[MACE-MPA-0 (machine-learned potential)] Ca3ZrPd4 [P4/mmm] (remark: without LO-TO splitting): highest phonon wavenumber at q = 0 (without LO–TO splitting) = 193 cm-1